1. a free-standing (111) film of 5 cation layers cut from non-polar orthorhombic (Pbcn) HfO2, indexed on a 4.9 × 5.7 × 5.2 Å cell, with 2 H2O taken up on each face per 48 Å² cell: r2SCAN on r2SCAN+rVV10 geometries (remark: not checked against measurements) energy with respect to the bulk monoclinic (P21/c) phase and isolated H2O at 0 K 166.7 meV per cation, energy of the parent bulk crystal relative to the bulk monoclinic (P21/c) phase 92.7 meV per cation
2. m-ZrO2 (010) slab in vacuum (P21/c, 6 cation layers), 3 H2O adsorbed on each surface per 27 Å² cell: r2SCAN on r2SCAN+rVV10 geometries (remark: not checked against measurements) energy with respect to the bulk monoclinic (P21/c) phase and isolated H2O at 0 K -154.6 meV per cation
3. m-Hf0.5Zr0.5O2 (110) slab in vacuum (P21/c, 8 cation layers), layered Hf/Zr ordering, 1 adsorbed H2O per face, 38 Å² surface cell: one-shot HSE06 on r2SCAN+rVV10 orbitals and geometries (remark: not checked against measurements) energy with respect to the bulk monoclinic (P21/c) phase and isolated H2O at 0 K 211.6 meV per cation, energy of the parent bulk crystal relative to the bulk monoclinic (P21/c) phase 0.1 meV per cation